Simulation summary

Compound; Symmetry; Case; Theory; Result
PtNiGeSi; Pmn21; (100) surface, 5.3 Å film; DFT (r2SCAN); N(EF) 0.458 states/eV per atom
TiAl₂ intermetallic; -; thin (001)-oriented layer, thickness of about 12 Å, with substitution of the outermost Al by Si; WC; N(EF) 0.554 states/eV per atom
Ag; Fm-3m; -; SCC-DFTB (tight binding); "N(EF) 0.340 states/eV per atom; mean carrier speed at the Fermi energy 11.64 10⁵ m/s"
Ti2NiSn; Ama2; -; DFT (PBEsol); N(EF) 0.913 states/eV per atom
WGeSi; -; thin (110)-oriented layer, thickness ≈ 14 Å; DFT (PBEsol); N(EF) 0.613 states/eV per atom
trigonal CdSiS₃; P3m1; two-dimensional structure, 2L; DFT (LDA); N(EF) 0.307 states/eV per atom
orthorhombic RhCo intermetallic; Amm2; (0 1 0) surface, 5.5 Å thick film; DFT (r2SCAN); "N(EF) 1.008 states/eV per atom; spin polarization near EF -49.34 %; largest local spin magnetic moment μ_spin 2.181 μ_B"
face-centered cubic Co; -; (0 0 1) surface, 14.1 Å thick film; DFT (PBE); "N(EF) 1.200 states/eV per atom; spin polarization near EF -76.26 %; largest local spin magnetic moment μ_spin 1.923 μ_B"
fluorite-type CoSi2; Fm-3m; (111) surface, 9.3 Å film; DFT (r2SCAN); N(EF) 0.673 states/eV per atom
monoclinic tantalum molybdenum selenide TaMoSe₄; Cm; two-dimensional structure, 2L; DFT (PBE); N(EF) 0.580 states/eV per atom
rock salt AlAs; Fm3̄m; -; optB88-vdW; "N(EF) 0.389 states/eV per atom; mean carrier speed at the Fermi energy 7.019 10⁵ m/s"
orthorhombic PdAg₂ intermetallic; Immm; -; DFT (PBE); "N(EF) 0.302 states/eV per atom; mean carrier speed at the Fermi energy 9.956 10⁵ m/s"